We ran r2SCAN on aluminum titanate (No. 58) (10 GPa) and found that its theoretical minimum direct energy gap is 4.293 eV.

When selenium dioxide (No. 26) (4 GPa) is calculated with B1WC, the theoretical band gap E_g is 5.23 eV.

When S₈TaTiVZr (No. 10) is calculated with PBEsol+DMFT, the largest long-lived d-shell local moment in the paramagnetic state is 1.733 Bohr magnetons, the maximum equal-time d-shell moment is 2.287 Bohr magnetons and the m*/m_band is 3.033.

We ran r2SCAN on As₂Ga₂In₅P₅ (No. 44) and found that its unit-cell parameter a is 4.114 Å, its lattice parameter b is 4.121 Å, its unit cell dimension c is 41.00 Å, its crystal density is 4.865 g cm⁻³ and its average nearest-neighbour interatomic distance is 2.504 Å.

When Ba₅S₆Sn (No. 12) (ε_biax = +3% in the (100) plane, all other strains zero) is calculated with PET-OMat-S (machine-learned potential), the energy relative to the unstrained structure is 16.27 meV atom⁻¹ and the avg. in-plane stress (+ = tension) is 2.570 GPa.

When C4H4TlI3N2 (P-1) (at 2 GPa) is calculated with HSE06+D3(BJ), the theoretical band gap E_g is 2.50 eV.

We ran RPA@r²SCAN on H₆K₂Pd (No. 225) and found that its ΔH_f is -0.22 eV per atom.

When PbSe₄Te₂Zn₅ (No. 156) is calculated with HSE06, the theoretical band gap E_g is 0.59 eV.

When MnMoTe₄ (No. 164) is calculated with r²SCAN+rVV10, the V/N is 26.5 Å3/atom.

We ran r2SCAN on ordered Ge₀.₅Sn₀.₅O₂ (No. 5) and found that its shortest O–neighbor distance in the first coordination shell is 1.737 Å and its longest O–neighbour distance in the first coordination sphere is 1.957 Å.

We ran HSE06+D3(BJ) on S₅Se₂TeV₄ (No. 156) and found that its net spin moment is 0.35 μ_B/atom.

We ran HSE06 on BaNa2GeSSe3 (Cm) and found that its V/N is 27.5 Å3/atom.